SnPtGe (F-43m) was studied in GGA-PBEsol, where its elastic constant C44 equals 14.66 GPa, its Poisson's ratio (Hill average) equals 0.426, its longitudinal speed of sound in a polycrystal equals 3.668 km/s, its transverse speed of sound in a polycrystal equals 1.316 km/s and its elastic Debye temperature equals 163.2 K. Ta2AlB (P63/mmc) was studied in PET-OMat-S (machine-learned potential), where its elastic constant C44 equals 136.7 GPa, its Poisson's ratio (Hill average) equals 0.234, its longitudinal speed of sound in a polycrystal equals 5.338 km/s, its transverse speed of sound in a polycrystal equals 3.145 km/s and its elastic Debye temperature equals 418.2 K. Within PET-OMat-S (machine-learned potential), SrPbSeO6 (P312) is found to have an elastic constant C44 of 34.53 GPa, a Poisson's ratio (Hill average) of 0.291, a longitudinal speed of sound in a polycrystal of 4.840 km/s, a transverse speed of sound in a polycrystal of 2.629 km/s and an elastic Debye temperature of 354.8 K. In$_{2}$GaAsBi$_{2}$ (I$\bar{4}$m2, No. 119) was studied in PET-MAD-S 1.6 (machine-learned potential), where its elastic constant C44 equals 29.73 GPa, its Poisson's ratio (Hill average) equals 0.285, its longitudinal speed of sound in a polycrystal equals 3.276 km/s, its transverse speed of sound in a polycrystal equals 1.797 km/s and its elastic Debye temperature equals 186.3 K. Pb$_{2}$SnSSe$_{2}$ (P$\bar{3}$m1, No. 164) was studied in PET-MAD-S 1.6 (machine-learned potential), where its elastic constant C44 equals 39.21 GPa, its Poisson's ratio (Hill average) equals 0.290, its longitudinal speed of sound in a polycrystal equals 3.430 km/s, its transverse speed of sound in a polycrystal equals 1.866 km/s and its elastic Debye temperature equals 204.3 K. Ta$_{2}$ZnC (R$\bar{3}$m, No. 166) was studied in PET-MAD-S 1.6 (machine-learned potential), where its elastic constant C44 equals 94.09 GPa, its Poisson's ratio (Hill average) equals 0.277, its longitudinal speed of sound in a polycrystal equals 4.726 km/s, its transverse speed of sound in a polycrystal equals 2.625 km/s and its elastic Debye temperature equals 360.9 K. Within SevenNet-0+D3(BJ) (machine-learned potential), ZnAl$_{2}$SnO$_{6}$ (P$\bar{3}$m1, No. 164) is found to have an elastic constant C44 of 35.18 GPa and a Poisson's ratio (Hill average) of 0.246. Ca$_{2}$Ru (Fm$\bar{3}$m, No. 225) was studied in DFT-LDA, where its elastic constant C44 equals 11.50 GPa, its Poisson's ratio (Hill average) equals 0.321, its longitudinal speed of sound in a polycrystal equals 4.220 km/s, its transverse speed of sound in a polycrystal equals 2.168 km/s and its elastic Debye temperature equals 248.2 K. CuNbAl$_{2}$ (P4/mmm, No. 123) was studied in PET-OMAD-S (machine-learned potential), where its elastic constant C44 equals 88.80 GPa, its Poisson's ratio (Hill average) equals 0.241, its longitudinal speed of sound in a polycrystal equals 6.368 km/s, its transverse speed of sound in a polycrystal equals 3.717 km/s and its elastic Debye temperature equals 501.7 K. Within PET-OMAD-S (machine-learned potential), YPd$_{5}$Si (P4/mmm, No. 123) is found to have an elastic constant C44 of 54.51 GPa, a Poisson's ratio (Hill average) of 0.325, a longitudinal speed of sound in a polycrystal of 4.900 km/s, a transverse speed of sound in a polycrystal of 2.498 km/s and an elastic Debye temperature of 330.9 K. Within PET-OMat-S (machine-learned potential), Cd$_{3}$HgS$_{3}$Se (R3m, No. 160) is found to have an elastic constant C44 of 14.16 GPa, a Poisson's ratio (Hill average) of 0.351, a longitudinal speed of sound in a polycrystal of 3.632 km/s, a transverse speed of sound in a polycrystal of 1.739 km/s and an elastic Debye temperature of 193.5 K. Within PET-OMAD-S+D3(BJ) (machine-learned potential), LuAlWO$_{6}$ (P312, No. 149) is found to have an elastic constant C44 of 58.08 GPa, a Poisson's ratio (Hill average) of 0.316, a longitudinal speed of sound in a polycrystal of 5.056 km/s, a transverse speed of sound in a polycrystal of 2.623 km/s and an elastic Debye temperature of 389.8 K. Within HSE, ZnZrRuRh (F$\bar{4}$3m, No. 216) is found to have an elastic constant C44 of 86.61 GPa, a Poisson's ratio (Hill average) of 0.315, a longitudinal speed of sound in a polycrystal of 5.503 km/s, a transverse speed of sound in a polycrystal of 2.861 km/s and an elastic Debye temperature of 384.1 K. AlB$_{2}$P$_{2}$As (I$\bar{4}$m2, No. 119) was studied in SevenNet-l3i5 (machine-learned potential), where its elastic constant C44 equals 75.62 GPa, its Poisson's ratio (Hill average) equals 0.302, its Vickers hardness (empirical estimate) equals 9.442 GPa, its longitudinal speed of sound in a polycrystal equals 7.954 km/s, its transverse speed of sound in a polycrystal equals 4.235 km/s and its elastic Debye temperature equals 574.8 K. Within GGA-PBEsol, AgGa$_{2}$SbTe$_{2}$ (I$\bar{4}$m2, No. 119) is found to have an elastic constant C44 of 25.86 GPa, a Poisson's ratio (Hill average) of 0.322, a longitudinal speed of sound in a polycrystal of 3.595 km/s, a transverse speed of sound in a polycrystal of 1.841 km/s and an elastic Debye temperature of 198.6 K. Within PET-OMAD-S (machine-learned potential), Ta$_{2}$MoSi$_{2}$ (P4/mbm, No. 127) is found to have an elastic constant C44 of 135.4 GPa, a Poisson's ratio (Hill average) of 0.272, a longitudinal speed of sound in a polycrystal of 5.666 km/s, a transverse speed of sound in a polycrystal of 3.169 km/s and an elastic Debye temperature of 425.9 K. MgBeSn$_{2}$As$_{4}$ (I$\bar{4}$, No. 82) was studied in PET-OMAD-S (machine-learned potential), where its elastic constant C44 equals 34.14 GPa, its Poisson's ratio (Hill average) equals 0.296, its longitudinal speed of sound in a polycrystal equals 4.326 km/s, its transverse speed of sound in a polycrystal equals 2.328 km/s and its elastic Debye temperature equals 266.2 K. Within SevenNet-l3i5 (machine-learned potential), Hf2TaV3N6 (R32) is found to have an elastic constant C44 of 97.74 GPa, a Poisson's ratio (Hill average) of 0.316, a longitudinal speed of sound in a polycrystal of 6.326 km/s, a transverse speed of sound in a polycrystal of 3.281 km/s and an elastic Debye temperature of 504.8 K. ordered GaSb$_{0.2}$As$_{0.8}$ (I$\bar{4}$m2, No. 119) was studied in GGA-PBEsol, where its elastic constant C44 equals 49.33 GPa, its Poisson's ratio (Hill average) equals 0.245, its Vickers hardness (empirical estimate) equals 5.994 GPa, its longitudinal speed of sound in a polycrystal equals 4.676 km/s, its transverse speed of sound in a polycrystal equals 2.717 km/s and its elastic Debye temperature equals 312.1 K. Within PET-MAD-S 1.6 (machine-learned potential), GaAl$_{4}$As$_{4}$Sb (I$\bar{4}$m2, No. 119) is found to have an elastic constant C44 of 48.73 GPa, a Poisson's ratio (Hill average) of 0.256, a Vickers hardness (empirical estimate) of 5.577 GPa, a longitudinal speed of sound in a polycrystal of 5.226 km/s, a transverse speed of sound in a polycrystal of 2.995 km/s and an elastic Debye temperature of 342.6 K. Within PET-OMat-S+D3(BJ) (machine-learned potential), KLi$_{2}$As (R3m, No. 160) is found to have an elastic constant C44 of 2.17 GPa and a Poisson's ratio (Hill average) of 0.259. NiTaP2 (P63/mmc) was studied in SevenNet-l3i5 (machine-learned potential), where its elastic constant C44 equals 121.1 GPa, its Poisson's ratio (Hill average) equals 0.303, its longitudinal speed of sound in a polycrystal equals 5.825 km/s, its transverse speed of sound in a polycrystal equals 3.094 km/s and its elastic Debye temperature equals 425.8 K. Ga6P2AsSb3 (P3m1) was studied in GAM, where its elastic constant C44 equals 31.67 GPa, its Poisson's ratio (Hill average) equals 0.209, its Vickers hardness (empirical estimate) equals 5.318 GPa, its longitudinal speed of sound in a polycrystal equals 4.479 km/s, its transverse speed of sound in a polycrystal equals 2.717 km/s and its elastic Debye temperature equals 299.1 K. Within GGA-PBEsol, RbCdSb (P6$_{3}$/mmc, No. 194) is found to have an elastic constant C44 of 10.33 GPa, a Poisson's ratio (Hill average) of 0.235, a longitudinal speed of sound in a polycrystal of 2.976 km/s, a transverse speed of sound in a polycrystal of 1.752 km/s and an elastic Debye temperature of 174.8 K.